At the PBEsol level, MnGeSb₂O₈ (space group Cmmm) (remark: not the ground state) shows a polycrystalline longitudinal sound velocity of 6.871 km s⁻¹, a shear sound speed (polycrystalline) of 3.545 km s⁻¹ and a Debye temperature from elastic constants of 529.2 K.